hexagonal scandium copper gold carbide Sc4CuAuC2 [P-6m2] by r²SCAN => net μ_spin (SOC) 0.92 μB per formula unit